First-principles data

crystal	space group	system	functional	remark	result
monoclinic hafnium(IV) oxide	-	defect pair of Al on the Hf site and an interstitial H atom (Al(Hf)–H(i)), net spin 1 μB at charge -1 and 0 μB at charge -2, in a metastable form at charge -1	DD-r²SCAN	one charge is never the lowest (negative U); it has rearranged away from the named sites; such values missed their lab check	vertical PL energy, conduction band electron captured by the defect at q = -1 1.30 eV; vertical electron photoionization energy of the defect in charge state -2 5.06 eV
beta-trisilicon tetranitride	P63/m	interstitial Pt atom (Pt(i)), net spin 0 μB at charge 0 and 1 μB at charge -1	DD-r²SCAN	one charge is never the lowest (negative U); such values missed their lab check	vertical PL energy, conduction band electron captured by the defect at q = 0 1.02 eV; vertical electron photoionization energy of the defect in charge state -1 3.21 eV; vertical emission energy for radiative capture of a hole by the defect in charge state -1 3.74 eV; vertical photoionization energy for hole emission from charge state 0 5.93 eV
beta-Ga2O3	C2/m	interstitial N, net spin 1 μB at charge +4 and 0 μB at charge +3	HISS	the same atoms are lower as another defect; such values missed their lab check	vertical PL energy, conduction band electron captured by the defect at q = +4 2.09 eV
4H-carborundum	-	Be on the C site (BeC), on the quasi-cubic site of C, net spin 2 μB at charge +2 and 3 μB at charge +1, in a metastable form at charge +2	DD-r²SCAN	it has rearranged away from the named sites; one charge is never the lowest (negative U); such values missed their lab check	vertical PL energy, conduction band electron captured by the defect at q = +2 1.38 eV; vertical photoionization energy for hole emission from charge state +2 2.12 eV
α-quartz SiO2	P3221	vacancy of Si, net spin 1 μB at charge -3 and 0 μB at charge -4, in a metastable form at charge -3	HSE06	an unsure charge correction; such energies were too low in their lab check	vertical PL energy, conduction band electron captured by the defect at q = -3 1.35 eV; vertical electron photoionization energy of the defect in charge state -4 3.69 eV; vertical emission energy for radiative capture of a hole by the defect in charge state -4 4.13 eV; vertical photoionization energy for hole emission from charge state -3 6.47 eV
m-zirconium(IV) oxide	-	Hg on the Zr site (HgZr), net spin 0 μB at charge 0 and 1 μB at charge -1, in a metastable form at charge 0	DD-r²SCAN	a lower electronic state was found; one charge is never the lowest (negative U); such values missed their lab check	vertical PL energy, conduction band electron captured by the defect at q = 0 3.60 eV
diamond cubic Si	Fd-3m	Au on Si's site next to Sb on Si's site, net spin 2 μB at charge 0 and 1 μB at charge -1	HSE06	the spin is unsure; such energies were too low in their lab check	vertical PL energy, conduction band electron captured by the defect at q = 0 0.22 eV; vertical electron photoionization energy of the defect in charge state -1 0.54 eV; vertical emission energy for radiative capture of a hole by the defect in charge state -1 0.60 eV; vertical photoionization energy for hole emission from charge state 0 0.92 eV
wurtzite gallium mononitride	P63mc	interstitial H atom (H(i)), net spin 1 μB at charge 0 and 0 μB at charge -1	HISS	one charge is never the lowest (negative U); such values missed their lab check	vertical PL energy, conduction band electron captured by the defect at q = 0 0.43 eV; vertical electron photoionization energy of the defect in charge state -1 2.69 eV; vertical emission energy for radiative capture of a hole by the defect in charge state -1 1.37 eV; vertical photoionization energy for hole emission from charge state 0 3.62 eV